r2SCAN+rVV10//rev-vdW-DF2 predicts that the reaction (CH$_3$)$_3$CNH$_2$* → (CH$_3$)$_3$CNH* + H* on Mo(110) with 1.1 toluene per nm² preadsorbed (supercell area of 1.75 nm²) (remark: the same calculation in rev-vdW-DF2 missed its lab check on clean surfaces' barriers; the clean surface's cell may differ in width) has a transition-state energy relative to that on the clean surface, both referenced to the gas phase of 0.12 eV.

HSE predicts that the point defect $\mathrm{Ir_{Hf}}$ in monoclinic hafnium oxide (charge -2, spin 1/2, about C1 symmetry, nucleus: Hf with 7 O at 2.05 to 2.27 Å and 1 Ir at 2.85 Å, 2.85 Å from the atom with the most spin) (remark: hardly checked against measurements for such a metal; this charge is never the stable one; the isotropic part lacks core polarization) has a ¹⁷⁷Hf Fermi contact hyperfine interaction of -5.33 MHz and a ¹⁷⁷Hf anisotropic hyperfine parameter b (A∥ = a + 2b) of -0.42 MHz.

optB88-vdW//rev-vdW-DF2 gives CCCC(C)O on the Al/Cu-terminated (101) facet of the θ phase of CuAl$_2$ (remark: the same calculation in rev-vdW-DF2 missed its lab check) a formation energy referenced to gas-phase CH$_4$, H$_2$O and H$_2$ of 8.77 eV.

HSE predicts that an O vacancy near the interface of orthorhombic HfO2(100) on amorphous SiO2 (5.0 Å into the amorphous SiO2 from interface 1, total charge 0, reaction: Si-Si + H2O → Si-OH + H-Si) (remark: one path at one site in one model; may include a change elsewhere in the stack; the products have a lower arrangement; not checked against measurements) has a backward barrier of 2.41 eV.